Computed values

diffusion of the Ru vacancy along the Σ9 (221)[1-10] symmetric tilt grain boundary in CsCl-type RuAl / r2SCAN (remark: not checked against measurements) / segregation energy relative to the same defect in bulk RuAl (negative = favourable): -0.76 eV